Computed values

## Sr$_{2}$MgMn$_{2}$P$_{2}$O$_{2}$ (I4/mmm, No. 139)
r²SCANh results
net spin moment: 0.00 μ_B/atom

## LaZn$_{3}$As$_{3}$ (P6$_{3}$/mmc, No. 194)
DFT-r2SCAN results
net spin moment: 0.00 μ_B/atom

## W3Fe2SiC3 (Amm2)
DFT-r2SCAN results
net spin moment: 0.00 μ_B/atom

## Tl$_{5}$Ag$_{9}$Se$_{6}$ (P312, No. 149)
DFT-PBE results
net spin moment: 0.00 μ_B/atom

## NaCu$_{4}$Si$_{2}$ (R-3m, No. 166)
r²SCAN+rVV10 results
net spin moment: 0.00 μ_B/atom

## CsUSbO$_{6}$ (Imma, No. 74)
DFT-r2SCAN results
net spin moment: 0.00 μ_B/atom

## SrCaAu$_{2}$P$_{2}$ (P6$_{3}$/mmc, No. 194)
DFT-r2SCAN results
net spin moment: 0.00 μ_B/atom

## Li$_{5}$CuO$_{2}$(O$_{2}$)$_{2}$ (C2/m, No. 12)
DFT-PBE results
net spin moment: 0.00 μ_B/atom

## Hg$_{2}$FeF$_{5}$ (I-4, No. 82)
DFT-r2SCAN results
net spin moment: 0.62 μ_B/atom

## NaRhAs (P4/nmm, No. 129)
DFT-r2SCAN results
net spin moment: 0.00 μ_B/atom

## Al3AsO6 (P-3)
r²SCAN+rVV10 results
net spin moment: 0.00 μ_B/atom

## NaCdP (P6$_{3}$/mmc, No. 194)
DFT-HSE06 results
net spin moment: 0.00 μ_B/atom

## LiTaOF$_{4}$ (C2/c, No. 15)
r²SCAN+rVV10 results
net spin moment: 0.00 μ_B/atom

## Y$_{2}$PtGe$_{6}$ (Cm, No. 8)
DFT-r2SCAN results
net spin moment: 0.00 μ_B/atom

## CsKZnTe$_{2}$ (I4mm, No. 107)
DFT-r2SCAN results
net spin moment: 0.00 μ_B/atom

## Mo$_{2}$Ni$_{3}$Ga$_{2}$B$_{2}$ (Cmmm, No. 65)
DFT-PBE results
net spin moment: 0.00 μ_B/atom